DFT results

1. CMo2 (P-3m1, trigonal), (10-10) plane strained biaxially by +1.5%: AM05 (remark: without LO-TO splitting) maximum zone-center phonon frequency (no LO-TO splitting) 633 cm⁻¹
2. GaAl3P3Sb (Cm, monoclinic): DFT-HSE06 (remark: without LO-TO splitting) maximum zone-center phonon frequency (no LO-TO splitting) 428 cm⁻¹
3. Ga7P3N2Sb2 (R3m, rhombohedral): DFT-r2SCAN (remark: without LO-TO splitting) maximum zone-center phonon frequency (no LO-TO splitting) 616 cm⁻¹
4. magnesium iridium silicide (Mg2IrSi2) (P4/mbm, tetragonal): DFT-HSE06 (remark: without LO-TO splitting) maximum zone-center phonon frequency (no LO-TO splitting) 480 cm⁻¹
5. intermetallic SrPd2In5 (Immm, orthorhombic): DFT-PBEsol (remark: without LO-TO splitting) maximum zone-center phonon frequency (no LO-TO splitting) 212 cm⁻¹
6. γ-TiCu (P4/nmm), +3% shear strain between [100] and [001]: DFT-PBEsol (remark: without LO-TO splitting) maximum zone-center phonon frequency (no LO-TO splitting) 313 cm⁻¹
7. Y4Se3SCl4 (Fmm2, orthorhombic), strained +0.75% in shear between [100] and [001]: rVV10 (remark: without LO-TO splitting) maximum zone-center phonon frequency (no LO-TO splitting) 271 cm⁻¹
8. Ni2In3 (P-3m1), +2% biaxial strain in the (11-20) plane: PET-OMAD-S (machine-learned potential) (remark: without LO-TO splitting) maximum zone-center phonon frequency (no LO-TO splitting) 200 cm⁻¹
9. intermetallic TiPd4 (I4/m, tetragonal): DFT-PBEsol (remark: without LO-TO splitting) maximum zone-center phonon frequency (no LO-TO splitting) 201 cm⁻¹
10. Ga7PBi6 (I-4m2, tetragonal): DFT-r2SCAN (remark: without LO-TO splitting) maximum zone-center phonon frequency (no LO-TO splitting) 285 cm⁻¹
11. CoAg3C6As6 (P-31m, trigonal): DFT-PBEsol (remark: without LO-TO splitting) maximum zone-center phonon frequency (no LO-TO splitting) 1104 cm⁻¹
12. sodium iron oxide (NaFeO3) (R-3c, rhombohedral), same cell size and shape as NaRuO3: DFT-PBEsol (remark: without LO-TO splitting) maximum zone-center phonon frequency (no LO-TO splitting) 533 cm⁻¹
13. intermetallic MgNb2Ni3 (P4/mmm, tetragonal): DFT-HSE06 (remark: without LO-TO splitting) maximum zone-center phonon frequency (no LO-TO splitting) 284 cm⁻¹
14. lithium ruthenium arsenide (LiRuAs) (P-62m, hexagonal): MACE-MPA-0 (machine-learned potential) (remark: without LO-TO splitting) maximum zone-center phonon frequency (no LO-TO splitting) 371 cm⁻¹
15. Y3InN (Pm-3m): DFT-PBEsol (remark: without LO-TO splitting) maximum zone-center phonon frequency (no LO-TO splitting) 418 cm⁻¹
16. Ta2GaC MAX phase, (0001) plane strained biaxially by -2.4%: DFT-PBEsol (remark: without LO-TO splitting) maximum zone-center phonon frequency (no LO-TO splitting) 705 cm⁻¹
17. tin zinc selenide (SnZnSe2) (P6_3mc, hexagonal): rVV10 (remark: without LO-TO splitting) maximum zone-center phonon frequency (no LO-TO splitting) 217 cm⁻¹
18. intermetallic Ru5Al2 (R-3m, rhombohedral), same cell size and shape as Fe5Al2: DFT-PBEsol (remark: without LO-TO splitting) maximum zone-center phonon frequency (no LO-TO splitting) 438 cm⁻¹
19. rubidium gallium hydride (Rb2GaH5) (I4mm, tetragonal): DFT-PBEsol (remark: without LO-TO splitting) maximum zone-center phonon frequency (no LO-TO splitting) 1696 cm⁻¹
20. cadmium mercury zinc selenide (CdHg3ZnSe5) (Imm2, orthorhombic): DFT-PBEsol (remark: without LO-TO splitting) maximum zone-center phonon frequency (no LO-TO splitting) 199 cm⁻¹
21. Au2HgSnSeTe3 (Cm, monoclinic): DFT-r2SCAN (remark: doubtful: this method may have relaxed the cell to another structure than the given one; without LO-TO splitting) maximum zone-center phonon frequency (no LO-TO splitting) 207 cm⁻¹
22. 3R-NbSe2, (0001) plane strained biaxially by -1%: GFN1-xTB (tight binding) (remark: doubtful: it relaxed to a cell whose proportions differ from the given one's by over 8%; without LO-TO splitting) maximum zone-center phonon frequency (no LO-TO splitting) 272 cm⁻¹
23. K2NbO3F (I4mm): DFT-r2SCAN (remark: without LO-TO splitting) maximum zone-center phonon frequency (no LO-TO splitting) 793 cm⁻¹
24. K2CaCdSb2 (P-4m2), +2.4% uniaxial strain along [100]: DFT-PBEsol (remark: without LO-TO splitting) maximum zone-center phonon frequency (no LO-TO splitting) 208 cm⁻¹
25. Pt2ZrTiS4Se4 (C2/m, monoclinic): SevenNet-0+D3(BJ) (machine-learned potential) (remark: without LO-TO splitting) maximum zone-center phonon frequency (no LO-TO splitting) 305 cm⁻¹
26. hafnium cobalt nickel silicide (HfCoNiSi3) (R3m, rhombohedral), (0001) plane strained biaxially by +0.5%: PET-OMAD-S (machine-learned potential) (remark: without LO-TO splitting) maximum zone-center phonon frequency (no LO-TO splitting) 347 cm⁻¹
27. Rb2NaRhI4Br2 (C2/m, monoclinic), under an applied pressure of 4 GPa: DFT-r2SCAN (remark: without LO-TO splitting) maximum zone-center phonon frequency (no LO-TO splitting) 294 cm⁻¹
28. MgGeAsP (I2_12_12_1, orthorhombic): DFT-r2SCAN (remark: without LO-TO splitting) maximum zone-center phonon frequency (no LO-TO splitting) 366 cm⁻¹
29. Cu2Al2S3Te (C2, monoclinic): DFT-r2SCAN (remark: without LO-TO splitting) maximum zone-center phonon frequency (no LO-TO splitting) 426 cm⁻¹
30. Cs3TaTe2Po2 (Fmm2): DFT-HSE06 (remark: without LO-TO splitting) maximum zone-center phonon frequency (no LO-TO splitting) 220 cm⁻¹
31. intermetallic AuAgSn4 (P2/m, monoclinic): DFT-HSE06 (remark: without LO-TO splitting) maximum zone-center phonon frequency (no LO-TO splitting) 137 cm⁻¹
32. full-Heusler TaFe2Al (Fm-3m), +0.8% biaxial strain in the (110) plane: DFT-r2SCAN (remark: without LO-TO splitting) maximum zone-center phonon frequency (no LO-TO splitting) 349 cm⁻¹